Simulation summary

* amorphous oxide with a metal composition of In:Ga:Zn = 5:1:6, Zn atom (bonded to 3 O; 3.27 Å from the defect) at an O vacancy holding one H (charge +1; as H on metal; the missing O was bonded to 1 In, 1 Ga and 1 Zn; nearest metals Ga at 1.8 Å, Zn at 2.0 Å, In at 2.5 Å, Zn at 3.3 Å and In at 3.8 Å): DFT-r2SCAN (remark: such values missed their lab check; a learned potential made the glass) C_Q(⁶⁷Zn) 50.1 MHz, EFG asymmetry parameter η 0.23